First-principles data

With r²SCAN, we obtain for a substitutional Cu impurity at the Ag site (Cu_Ag) in AgGa2Al5 (space group C2/m) (1 out of 4) a lattice constant a of 7.903 Å, a lattice constant b of 8.113 Å, a lattice constant c of 5.610 Å, a mean distance from the doped site to its 12 nearest neighbours of 2.779 Å and a change in volume per atom of -1.515 %.

Calculations on a substitutional Ge impurity at the In site (Ge_In) (site 3 of 3) in Cu4In3AlSe8 (space group P1) (1 out of 6) with r2SCAN+D3(BJ)+SOC (remark: doubtful: it includes the strain energy of another functional's geometry) yield a substitution energy of 1.73 eV.

Calculations on Sc4InGaN2 (space group P-6m2) with PBEsol yield an elastic constant C33 of 218.2 GPa, an elastic constant C44 of 70.13 GPa, a Poisson's ratio (Hill average) of 0.223, a longitudinal speed of sound in a polycrystal of 6.501 km/s, a transverse speed of sound in a polycrystal of 3.884 km/s and an elastic Debye temperature of 507.2 K.

Calculations on a (110)-oriented surface of TiPd (space group P4/mmm) (3.9-Å-thick slab) with r2SCAN+rVV10 yield a work function of 3.99 eV.

With PBEsol, we obtain for the (110) surface of Y2CuTe (space group Cmcm) (7.9 Å film) a surface energy of 1.15 J/m².

Calculations on the (10-10) surface of Fe2Co2PtNi (space group P-3m1) (7.0 Å film) with EAM (force field) (remark: doubtful: the cells may differ in a second way, such as a distortion that only some of them made, so their differences needn't come from the stated change) yield a surface energy of 2.28 J/m².

With HSE06, we obtain for a substitutional Ni impurity at the Fe site (Ni_Fe) in La2FeIn8 (space group P4/mmm) (1 out of 4) (remark: not the ground state) a density of states within about 0.4 eV of the Fermi level of 0.377 states/eV per atom, a spin polarisation near the Fermi level of -2.69 % and a largest spin moment on one atom of 3.111 μB.

Calculations on a (11-20)-oriented surface of Li2Nb2Se3S (space group P3m1) (3.4-Å-thick slab) with r²SCAN yield a mean distance to the nearest neighbour of 2.494 Å, a distance between the film's outermost nuclei of 2.372 Å and a shortest distance between two atoms of 2.408 Å.

Calculations on Ni6Cu4AlGa (space group C2/m) with PBEsol yield a volume of 11.1 Å³ per atom.

With r²SCAN, we obtain for a neutral Ni vacancy in NiAuIn4 (space group P4/mmm) (24-atom cell) a mean outward shift of the defect site's first shell of neighbours of 0.006 Å and a largest shift of a host atom of 0.008 Å.

Calculations on the neutral H interstitial (H_i) in MgZnO2 (space group Pmc21) (32-atom supercell) with HSE06 yield a calculated widest gap near the Fermi level of 2.885 eV and a calculated gap between filled and empty levels of 0.000 eV. Experimentally, Mg0.5Zn0.5O (alloy) has a band gap of 4.5 eV (film, metastable solid solution).

With HSE06, we obtain for Al2NP (space group Pmn21) a calculated widest gap near the Fermi level of 1.032 eV and a calculated gap between filled and empty levels of 1.032 eV.

With PBEsol, we obtain for RbAgHgSe2 (space group C2/m) an energy of formation of -0.49 eV per atom.

Calculations on Ca3Cu2Zn2Sb4 (space group P-3m1) with rev-vdW-DF2 (remark: doubtful: the average over energy may be far from the value at the Fermi level itself, and can even change the other way) yield a density of states within about 0.4 eV of the Fermi level of 0.150 states/eV per atom.

Calculations on Y3Pt (space group Pnma) with r²SCAN yield a volume of 27.9 Å³ per atom.

Calculations on tungsten digermanide (space group I4/mmm) with PET-OMAD-S (machine-learned potential) yield a volume of 14.9 Å³ per atom.

Calculations on the (100) surface of Pb5Se4Te (space group I4/mmm) (8.7 Å film) with HISS yield an electron affinity of 3.58 eV.

With PBEsol, we obtain for MgHgZn2TeSe3 (space group P1) a shear modulus (Hill average) of 19.36 GPa, a Young's modulus (Hill average) of 51.73 GPa, a highest zone-centre vibration of the computed cell of 276.9 cm⁻¹, an energy of mixing from MgHgZn2Te4 and MgHgZn2Se4 in the I-4 structure of 8.846 meV/atom, a Poisson's ratio (Hill average) of 0.336 and a longitudinal speed of sound in a polycrystal of 3.704 km/s.

With PET-OMAD-S (machine-learned potential), we obtain for Bi substituting for Ag (site 1 of 2) in 4H-Ag (space group P63/mmc) (1 in 48) a substitution energy of 0.55 eV.

With r²SCAN, we obtain for tantalum disulfide (space group R-3m) a density of states within about 0.4 eV of the Fermi level of 0.437 states/eV per atom.

With PBEsol, we obtain for Al2TeSe4 (space group I4/m) a hole mass (harmonic mean over directions) of 0.870 m_e, a shear modulus (Hill average) of 22.00 GPa, a Young's modulus (Hill average) of 50.59 GPa, an elastic constant C11 of 51.63 GPa, an elastic constant C12 of -4.24 GPa and an elastic constant C13 of 12.31 GPa.

With r2SCAN+SOC, we obtain for a neutral Sb vacancy (V_Sb) in Ti5GaSb2 (space group I4/mcm) (32-atom supercell) a density of states within about 0.4 eV of the Fermi level of 0.883 states/eV per atom.

With PET-OMat-S (machine-learned potential), we obtain for Ni5In3Sn2 (space group Cmcm) a lowest optical phonon at the zone centre (negative if imaginary) of 48.20 cm⁻¹.

With PET-OMAD-S+D3(BJ) (machine-learned potential), we obtain for CdHgZnS3 (space group C2) a bulk modulus of 61 GPa.